Calculated properties

Task: estimate the r2SCAN result for a (1 3 0)-oriented surface of orthorhombic Sr₂Cu₂O₅ [Pbam, No. 55].
Answer: work function 4.38 eV